DFT results

When cubic ZnIr7 (Fm-3m, #225) is calculated with GGA-PBEsol (remark: doubtful), the electronic DOS in a window of about ±0.4 eV centered on the Fermi energy is 0.799 states/eV per atom.
When orthorhombic NiZn2MgO4 (Cmmm, #65) is calculated with MACE-MPA-0 (machine-learned potential), the aggregate shear-wave velocity V_S is 3.815 km/s and the θ_D from the mean sound velocity is 589.5 K.